Calculated properties

At the DFT-r2SCAN level, the (110) surface of Y2PdGa (space group Fm-3m, no. 225) (12.4 Å thick layer) shows an average nearest-neighbor distance of 2.902 Å, a slab thickness between the outermost nuclei of 10.21 Å and a shortest interatomic contact of 2.797 Å. At the DFT-r2SCAN level, the (11-20) surface of Ti3MoAl2 (space group P-3m1, no. 164) (8.9 Å thick layer) shows an average nearest-neighbor distance of 2.674 Å, a slab thickness between the outermost nuclei of 7.026 Å and a shortest interatomic contact of 2.592 Å. At the rVV10 level, a sheet of PuBr3 (space group Cmcm) (1 layer) shows an average nearest-neighbor distance of 2.977 Å, a thickness between the outermost atoms of 4.559 Å, a length of lattice vector a of 4.040 Å and a lattice parameter b of 9.225 Å. According to rVV10, a two-dimensional structure of VSn4Se10 (space group C2/m, no. 12) (2 layers thick) has an average nearest-neighbor distance of 2.672 Å, a thickness between the outermost atoms of 9.696 Å and an average layer spacing d_avg of 6.034 Å. According to DFT-PBEsol, the (001) surface of Mn3Co2 (space group C2/c) (11.7 Å film) (remark: doubtful) has an average nearest-neighbor distance of 2.326 Å, a slab thickness between the outermost nuclei of 10.92 Å and a shortest interatomic contact of 2.196 Å. At the DFT-r2SCAN level, the (11-20) surface of Ba2MgAu6Si (space group R-3m, no. 166) (13.5 Å thick layer) shows an average nearest-neighbor distance of 2.681 Å, a slab thickness between the outermost nuclei of 12.91 Å and a shortest interatomic contact of 2.406 Å. According to DFT-PBEsol, a (001)-oriented film of IrRh2 (around 11 angstroms thick, outermost iridium swapped out for copper) has an average nearest-neighbor distance of 2.627 Å, a thickness between the outermost atoms of 9.247 Å and a separation between a replacement atom and the closest atom in the rest of the thin film of 2.604 Å. According to HSE06+D3, a two-dimensional structure of silicon monotelluride (SiTe) (space group Cmc2_1, no. 36) (3 layers thick) has an average nearest-neighbor distance of 2.445 Å, a thickness between the outermost atoms of 19.48 Å and an average layer spacing d_avg of 7.520 Å. According to DFT-r2SCAN, the (110) surface of WRh3Al2 (space group P4/mmm, no. 123) (12.1 Å thick layer) has an average nearest-neighbor distance of 2.542 Å, a slab thickness between the outermost nuclei of 10.49 Å and a shortest interatomic contact of 2.458 Å. At the DFT-r2SCAN level, the (100) surface of Mn2Pd6Ag (space group C2/m, no. 12) (12.3 Å thick layer) (remark: not the ground state) shows an average nearest-neighbor distance of 2.681 Å, a slab thickness between the outermost nuclei of 10.87 Å and a shortest interatomic contact of 2.622 Å. According to DFT-r2SCAN, the (11-20) surface of InGa4P2Sb3 (space group R3m, no. 160) (6.3 Å thick layer) has an average nearest-neighbor distance of 2.484 Å, a slab thickness between the outermost nuclei of 4.924 Å and a shortest interatomic contact of 2.310 Å. According to DFT-r2SCAN, the (001) surface of NiFe (space group I41/amd) (12.4 Å film) has an average nearest-neighbor distance of 2.460 Å, a slab thickness between the outermost nuclei of 11.21 Å and a shortest interatomic contact of 2.419 Å. At the DFT-PBEsol level, the (110) surface of PbFe2SnO6 (space group Pmn2_1, no. 31) (8.9 Å thick layer) (remark: not the ground state) shows an average nearest-neighbor distance of 1.921 Å, a slab thickness between the outermost nuclei of 9.883 Å and a shortest interatomic contact of 1.745 Å. According to DFT-r2SCAN, the (100) surface of lead diselenide (PbSe2) (space group I4/mcm, no. 140) (9.6 Å thick layer) has an average nearest-neighbor distance of 2.613 Å, a slab thickness between the outermost nuclei of 7.937 Å and a shortest interatomic contact of 2.369 Å. At the r2SCAN+D3(BJ) level, a sheet of Mo2Se3Te (space group Pm) (2 layers) shows an average nearest-neighbor distance of 2.565 Å, a thickness between the outermost atoms of 10.37 Å and an average layer spacing d_avg of 6.672 Å. At the DFT-r2SCAN level, the (100) surface of NbPd2 (space group I4/mmm, no. 139) (10.0 Å thick layer) shows an average nearest-neighbor distance of 2.672 Å, a slab thickness between the outermost nuclei of 8.341 Å and a shortest interatomic contact of 2.630 Å. According to DFT-PBEsol, the (110) surface of Hf4MnRh3 (space group P4/mmm, no. 123) (11.4 Å thick layer) has an average nearest-neighbor distance of 2.660 Å, a slab thickness between the outermost nuclei of 9.296 Å and a shortest interatomic contact of 2.499 Å. According to DFT-r2SCAN, the (11-20) surface of MgTi4InN2 (space group P-6m2, no. 187) (6.1 Å thick layer) has an average nearest-neighbor distance of 2.220 Å, a slab thickness between the outermost nuclei of 4.707 Å and a shortest interatomic contact of 1.921 Å. According to DFT-r2SCAN, the (010) surface of Pb4SnSSe4 (space group C2/m, no. 12) (8.5 Å thick layer) has an average nearest-neighbor distance of 2.792 Å, a slab thickness between the outermost nuclei of 6.601 Å and a shortest interatomic contact of 2.739 Å. According to DFT-PBEsol, the (110) surface of Mn3Au4 (space group I4/mmm, no. 139) (7.0 Å thick layer) (remark: not the ground state) has an average nearest-neighbor distance of 2.666 Å, a slab thickness between the outermost nuclei of 4.746 Å and a shortest interatomic contact of 2.600 Å. At the DFT-HSE06 level, the (010) surface of Sr6SeTe5 (space group C2/m) (20.8 Å film) shows an average nearest-neighbor distance of 3.229 Å, a slab thickness between the outermost nuclei of 18.89 Å and a shortest interatomic contact of 3.056 Å. According to DFT-r2SCAN, the (10-10) surface of La3IrSn3Ge2 (space group P-62m, no. 189) (19.8 Å thick layer) has an average nearest-neighbor distance of 2.920 Å and a shortest interatomic contact of 2.777 Å. According to DFT-r2SCAN, the (001) surface of filled beta-Mn-type Mo3Pd2N (10.2 Å thick layer) has an average nearest-neighbor distance of 2.231 Å, a slab thickness between the outermost nuclei of 9.555 Å and a shortest interatomic contact of 1.926 Å. According to DFT-PBEsol, a (11-20) film of BaZnGe (about 9 Å thick, with La for the outermost Ba) has an average nearest-neighbor distance of 2.711 Å, a thickness between the outermost atoms of 6.489 Å and a separation between a replacement atom and the closest atom in the rest of the thin film of 3.188 Å.